Calculated properties

We ran DFT-r2SCAN on the C–S complex (C_O–S_O) in monoclinic HfO2 (lowest-energy structure taken separately for each charge) (remark: the supercell may bias an open shell's anisotropy; not checked against measurements) and found that its lowest principal value of the elastic dipole (positive if it expands the crystal) (charge +1, Fermi level at the valence band top) is 2.0 eV, its middle principal value of the elastic dipole (positive if it expands the crystal) (charge +1, Fermi level at the valence band top) is 11.3 eV and its highest principal value of the elastic dipole (positive if it expands the crystal) (charge +1, Fermi level at the valence band top) is 16.1 eV.
When a surface Zn atom (bonded to 3 O, and to 3 F of the adsorbate; 1.5 Å below the adsorbate-free surface's top heavy atom) beside reacted MoF6 (turned into F6MoO (with O from the slab, on Zn)) on hydroxylated wurtzite ZnO(10-10), with 3.0 terminal OH, 3.0 bridging OH and 3.0 H2O per nm² (coverage 0.75 per nm²) is calculated with PBEsol ΔSCF on r2SCAN+rVV10 geometries (remark: its lab check passed, but had no case like this; other products may be lower), the core-level Zn 2p3/2 binding-energy shift (relative to the substrate's own line) is 0.18 eV.